First-principles data

At the DD-r²SCAN level, Al on Si's site next to a vacancy of O in HfSiO4 (space group I41/amd) (in its lowest form at each charge) (remark: the pair may not be bound; not checked against measurements) shows a relaxation volume (charge -1, Fermi level at the valence band top) of 0.9 Å³, a relaxation volume (charge -1, Fermi level at the conduction band bottom) of -3.0 Å³, a slope of the formation energy with tensile biaxial strain in the (001) plane (charge -1, Fermi level at the valence band top) of 23 meV/%, a slope of the formation energy with tensile strain under uniaxial stress along [100] (charge -1, Fermi level at the valence band top, minimum over orientations) of -4 meV/% and a slope of the formation energy with tensile strain under uniaxial stress along [100] (charge -1, Fermi level at the valence band top, maximum over orientations) of 26 meV/%.

At the DFT (r2SCAN) level, a Sn_{Hf}-Cu_{i} pair in monoclinic HfO2 (in its lowest form at each charge) (remark: not checked against measurements) shows a relaxation volume (charge +1, Fermi level at the valence band top) of 6.9 Å³, a relaxation volume (charge +1, Fermi level at the conduction band bottom) of 7.8 Å³, a slope of the formation energy with tensile biaxial strain in the (001) plane (charge +1, Fermi level at the valence band top) of -76 meV/% and a slope of the formation energy with tensile strain under uniaxial stress along [100] (charge +1, Fermi level at the valence band top) of -9 meV/%.

According to DFT (r2SCAN), O trapped at a vacancy of Zr in ZrSi2 (space group Cmcm) (O next to 2 Si) (remark: rough, from a coarse k-mesh) has a relaxation volume of -1.5 Å³.

At the DFT (r2SCAN) level, an added Ca atom in Al2Ca (space group Fd-3m) (having taken the site of one Al, which it pushed off) shows a relaxation volume (192-site supercell) of 52.2 Å³ and a distance from the defect atom to the nearest Al atom of 2.99 Å.

According to hybrid DFT (HSE06), an Au_{Si}-C_{i} pair in diamond cubic Si (in its lowest form at each charge) (remark: the spin is unsure) has a relaxation volume (charge 0) of 7.0 Å³, a slope of the formation energy with tensile biaxial strain in the (001) plane (charge 0, minimum over orientations) of -132 meV/%, a slope of the formation energy with tensile biaxial strain in the (001) plane (charge 0, maximum over orientations) of 103 meV/%, a slope of the formation energy with tensile strain under uniaxial stress along [110] (charge 0, minimum over orientations) of -108 meV/% and a slope of the formation energy with tensile strain under uniaxial stress along [110] (charge 0, maximum over orientations) of 97 meV/%.

At the DD-r²SCAN level, substitutional vanadium on the Zn site in zincite (ZnO) (in its lowest form at each charge) (remark: not checked against measurements) shows a relaxation volume (charge +2, Fermi level at the valence band top) of 6.2 Å³, a relaxation volume (charge +2, Fermi level at the conduction band bottom) of 11.1 Å³, a slope of the formation energy with tensile biaxial strain in the (001) plane (charge +2, Fermi level at the valence band top) of -101 meV/%, a slope of the formation energy with tensile strain under uniaxial stress along [100] (charge +2, Fermi level at the valence band top, minimum over orientations) of -31 meV/% and a slope of the formation energy with tensile strain under uniaxial stress along [100] (charge +2, Fermi level at the valence band top, maximum over orientations) of -21 meV/%.

According to DFT (r2SCAN), a C_{i}-V_{Zr} pair in intermetallic ZrAl (space group Cmcm, orthorhombic) (remark: only metastable, as the same atoms are lower as a pair) has a relaxation volume (192-site supercell) of -1.7 Å³, a distance from the defect atom to the nearest Al atom of 2.04 Å and a distance from the C defect atom to the center of the vacant site of 2.40 Å.

According to hybrid DFT (HSE06), the point defect V_{Zn} in sphalerite ZnTe (in its lowest form at each charge) (remark: not checked against measurements) has a relaxation volume (charge -2, Fermi level at the valence band top) of -16.9 Å³, a relaxation volume (charge -2, Fermi level at the conduction band bottom) of -51.9 Å³, a slope of the formation energy with tensile biaxial strain in the (001) plane (charge -2, Fermi level at the valence band top) of 46 meV/% and a slope of the formation energy with tensile strain under uniaxial stress along [110] (charge -2, Fermi level at the valence band top) of 23 meV/%.